{"formula": "Y2NiGa", "sg": "P4/mmm", "xc": "PBEsol+DMFT", "calculated energy band gap [eV]": 0.0}
{"formula": "monoclinic Ag2CdSiS3Te", "sg": "Cm, monoclinic", "case": "ε_biax = +1.6% in the (001) plane", "xc": "HSE03", "calculated energy band gap [eV]": 1.3}
{"formula": "orthorhombic W2NiPt", "sg": "Pmm2, orthorhombic", "case": "P = 2 GPa", "xc": "SOGGA11", "calculated energy band gap [eV]": 0.0}
{"formula": "CCl3F", "sg": "Pnma", "case": "at 6 GPa", "xc": "GLLB-SC", "calculated energy band gap [eV]": 7.4}
{"formula": "monoclinic Rb2Al2BiAsH2", "sg": "Pm, monoclinic", "case": "uniaxial strain ε = -0.8% along [010]", "xc": "LDA", "calculated energy band gap [eV]": 1.1}
{"formula": "trigonal TiPt2S3Se3", "sg": "P3m1, trigonal", "case": "+1.6% biaxial strain parallel to (0001), zero out-of-plane strain", "xc": "HSEsol", "calculated energy band gap [eV]": 0.8}
{"formula": "In2Te5(II)", "sg": "C2/c", "xc": "rev-vdW-DF2", "calculated energy band gap [eV]": 0.5}
{"formula": "tetragonal Ir8Ni", "sg": "I4/mmm, tetragonal", "case": "uniaxial strain ε = +1.5% along [100]", "xc": "HSEsol+SOC", "calculated energy band gap [eV]": 0.0}
{"formula": "tetragonal Hf4SnBN4", "sg": "I4/m, tetragonal", "xc": "r²SCAN", "calculated energy band gap [eV]": 0.0}
{"formula": "tetragonal Ta6ZrRu", "sg": "I4/mmm, tetragonal", "xc": "r²SCAN", "calculated energy band gap [eV]": 0.0}
{"formula": "tetragonal Ag4Ni5", "sg": "I4/mmm, tetragonal", "xc": "PBEsol+DMFT", "calculated energy band gap [eV]": 0.0}
{"formula": "CF-type monocalcium aluminate", "case": "ε_biax = -3% in the (001) plane", "xc": "HSE06", "calculated energy band gap [eV]": 6.5}